- gas-phase dissociative electron attachment e⁻ + TiCl3(acac) → TiCl3 + acac⁻, acac: acetylacetonato: ωB97M-V//ωB97X-D3(BJ) (remark: not checked against measurements) reaction threshold energy from thermochemistry at 0 K 0.87 eV
- gas-phase dissociative ionization e⁻ + GeMe3Br → GeMe2Br + CH3⁺ + 2 e⁻: ωB97M-V//ωB97X-D3(BJ) (remark: not checked against measurements) reaction threshold energy from thermochemistry at 0 K 13.11 eV
- gas-phase dissociative electron attachment e⁻ + AsH2(iPr) → AsH(iPr)⁻ + H: PBE0-D3(BJ)//ωB97X-D3(BJ) (remark: not checked against measurements) reaction threshold energy from thermochemistry at 0 K 2.03 eV
- the gas-phase ion-pair formation e⁻ + WCp(CO)(NO) → WCp(NO)⁻ + CO⁺ + e⁻: PBE0-D3(BJ)//ωB97X-D3(BJ) (remark: not checked against measurements; a ground state's spin is unsure) reaction threshold energy from thermochemistry at 0 K 15.23 eV
- gas-phase dissociative ionization e⁻ + TaCl4(acac) → TaCl3(acac) + Cl⁺ + 2 e⁻, acac: acetylacetonato: PBE0-D3(BJ)//ωB97X-D3(BJ) (remark: not checked against measurements) reaction threshold energy from thermochemistry at 0 K 16.61 eV
- gas-phase dissociative ionization e⁻ + Ta(NEt)H3 → TaH3⁺ + NEt + 2 e⁻: B2GP-PLYP-D3(BJ)//ωB97X-D3(BJ) (remark: not checked against measurements) reaction threshold energy from thermochemistry at 0 K 14.59 eV
- gas-phase EI fragmentation pathway ReO₂Cl₂ + e⁻ → ReOCl₂ + O⁺ + 2e⁻: CCSD(T)//ωB97X-D3(BJ) (remark: not checked against measurements; a large triples correction) reaction threshold energy from thermochemistry at 0 K 19.16 eV
- the gas-phase dissociative ionization e⁻ + GeCl2(NH3) → GeCl2⁺ + NH3 + 2 e⁻: ωB97M-V//ωB97X-D3(BJ) (remark: not checked against measurements) reaction threshold energy from thermochemistry at 0 K 10.97 eV
- gas-phase EI fragmentation pathway NiCl₂(AsH₃) + e⁻ → NiCl(AsH₃) + Cl⁺ + 2e⁻: PBE0-D3(BJ)//ωB97X-D3(BJ) (remark: not checked against measurements; the double hybrid and the other functionals disagree) reaction threshold energy from thermochemistry at 0 K 16.06 eV
- the gas-phase dissociative electron attachment e⁻ + SiCl3(acac) → SiCl3 + acac⁻, acac: acetylacetonato: B2GP-PLYP-D3(BJ)//ωB97X-D3(BJ) (remark: not checked against measurements) reaction threshold energy from thermochemistry at 0 K 1.41 eV
- gas-phase ion-pair formation e⁻ + Hf(NMe2)2(OEt) → Hf(NMe2)2⁺ + OEt⁻ + e⁻: r2SCAN-D4//ωB97X-D3(BJ) (remark: not checked against measurements) reaction threshold energy from thermochemistry at 0 K 9.07 eV
- the gas-phase dissociative ionization e⁻ + SnF4(thf) → SnF4 + THF⁺ + 2 e⁻, thf: tetrahydrofuran: ωB97M-V//ωB97X-D3(BJ) (remark: not checked against measurements) reaction threshold energy from thermochemistry at 0 K 10.30 eV
- gas-phase dissociative ionization e⁻ + ZnCl2(py) → ZnCl2⁺ + pyridine + 2 e⁻, py: pyridine: r2SCAN-D4//ωB97X-D3(BJ) (remark: not checked against measurements) reaction threshold energy from thermochemistry at 0 K 12.38 eV
- dissociative (e,2e) ionization of gas-phase W(NH₃) to NH₃⁺ and neutral W: PBE0-D3(BJ)//ωB97X-D3(BJ) (remark: not checked against measurements; a ground state's spin is unsure) reaction threshold energy from thermochemistry at 0 K 10.78 eV
- the gas-phase dissociative ionization e⁻ + WCp(CO)(NO) → W(CO)(NO) + Cp⁺ + 2 e⁻: PBE0-D3(BJ)//ωB97X-D3(BJ) (remark: not checked against measurements; the double hybrid and the other functionals disagree; a ground state's spin is unsure) reaction threshold energy from thermochemistry at 0 K 13.24 eV
- gas-phase DEA channel FeF₂(CO)₄ + e⁻ → FeF₂(CO)₃⁻ + CO: r2SCAN-D4//ωB97X-D3(BJ) (remark: not checked against measurements; a ground state's spin is unsure) reaction threshold energy from thermochemistry at 0 K -2.02 eV
- the gas-phase dissociative ionization e⁻ + BCl(OEt) → B(OEt)⁺ + Cl + 2 e⁻: B2GP-PLYP-D3(BJ)//ωB97X-D3(BJ) (remark: not checked against measurements) reaction threshold energy from thermochemistry at 0 K 11.78 eV
- gas-phase dissociative ionization e⁻ + Al(iPr)Cl2 → AlCl2 + iPr⁺ + 2 e⁻: CCSD(T)//ωB97X-D3(BJ) (remark: not checked against measurements) reaction threshold energy from thermochemistry at 0 K 10.58 eV
- dissociative electron capture by SiF(OSiH₃) in the gas phase giving SiF + SiH₃O⁻: B2GP-PLYP-D3(BJ)//ωB97X-D3(BJ) (remark: not checked against measurements) reaction threshold energy from thermochemistry at 0 K 2.51 eV
- gas-phase EI fragmentation pathway (SiCl₃)₂O + e⁻ → SiCl₃OSiCl₂ + Cl⁺ + 2e⁻, parent molecule: hexachlorodisiloxane: B2GP-PLYP-D3(BJ)//ωB97X-D3(BJ) (remark: not checked against measurements) reaction threshold energy from thermochemistry at 0 K 17.62 eV
- electron ionization of gaseous GaH₃(C₂H₄) with neutral loss of GaH₃ to leave C₂H₄⁺ and 2 free electrons: ωB97M-V//ωB97X-D3(BJ) (remark: not checked against measurements) reaction threshold energy from thermochemistry at 0 K 10.57 eV
- gas-phase EI fragmentation pathway Ir(PF₃)₂ + e⁻ → [Ir(PF₃)]⁺ + PF₃ + 2e⁻: r2SCAN-D4//ωB97X-D3(BJ) (remark: not checked against measurements; includes a large, rough spin-orbit shift) reaction threshold energy from thermochemistry at 0 K 10.08 eV
- gas-phase dissociative ionization e⁻ + AlH(NMe2)2 → AlH(NMe2)⁺ + NMe2 + 2 e⁻: ωB97M-V//ωB97X-D3(BJ) (remark: not checked against measurements) reaction threshold energy from thermochemistry at 0 K 10.52 eV
- gas-phase EI fragmentation pathway Se(CF₃)Cl + e⁻ → Se(CF₃) + Cl⁺ + 2e⁻: ωB97M-V//ωB97X-D3(BJ) (remark: not checked against measurements) reaction threshold energy from thermochemistry at 0 K 15.57 eV